Computed values

compound, symmetry, case, functional, remark, result
TaZnAl2, #119, -, LAK, -, density of states within about 0.2 eV of the Fermi level 0.305 states/eV per atom; mean Fermi velocity 6.294 10⁵ m/s
CdSb2PbO6, #146, -, DFT (r2SCAN), -, calculated band gap 1.59 eV
ordered TiTa0.5Nb1.5, #156, in the Ti2TaW3 lattice, DFT (PBEsol), -, resistivity from phonons at 300 K (in the basal plane) 57.23 μΩ cm; resistivity from phonons at 300 K (along c) 33.78 μΩ cm; electron-phonon coupling constant λ 1.183; electrons' mean free path at 300 K 1.856 nm
ordered Sc0.5Al0.5N, #26, +1.5% [010] uniaxial strain, DD-r²SCANH, -, calculated band gap 3.03 eV
HgTeSe2, C2/m, -, HSE06+D3, -, volume 27.9 Å³/atom
ordered PtSi0.25Ge0.75, #8, -, HISS, -, calculated band gap 0.00 eV
Al4TiGeO10, #38, in the Al4HfTiO10 lattice, MACE-MPA-0 (machine-learned potential), without LO-TO splitting, highest zone-center phonon frequency 818 cm-1
ordered Cd0.25Zn0.75Se, #160, under biaxial strain of +2.4% in the (11-20) plane, hybrid DFT (HSE06), -, strain normal to the (11-20) plane -1.745 %